Computed values

Task: estimate the mBEEF result for KIO3 (Pmn2_1).
Answer: enthalpy of formation -1.18 eV/atom
Measurements on KIO3 (monoclinic) find a formation enthalpy of -1.054 eV/atom (298 K).

Q: What does HSE06 give for Hg2As3P (Pc) (remark: doubtful)?
A: The hole effective mass mh* harmonically averaged over directions is 0.503 mₑ.

Task: estimate the r2SCAN result for Li3VS2Se2 (Cmm2) (remark: doubtful).
Answer: hole effective mass mh* harmonically averaged over directions 1.670 mₑ

Q: What does r2SCAN+D3(BJ) give for ZrTiSe4 (P2/m) (+3% biaxial strain in (100), no Poisson relaxation)?
A: The lowest optical phonon frequency at Γ (imaginary shown as negative) is -52.10 cm^-1.

Task: estimate the HSE06 result for BaPd2 (P6/mmm).
Answer: θD from the mean sound velocity 171.8 K

Q: What does PBEsol give for Ba2AuCu (R3m) (remark: without LO-TO splitting)?
A: The highest phonon wavenumber at q = 0 (without LO–TO splitting) is 148 cm^-1.

Task: estimate the AM05 result for Y2InC (R-3m).
Answer: theoretical band gap 0.00 eV

Task: estimate the HSE06 result for LiSc2TaO6 (R3) (+0.75% (0001) biaxial strain).
Answer: V/N 11.7 Å³/atom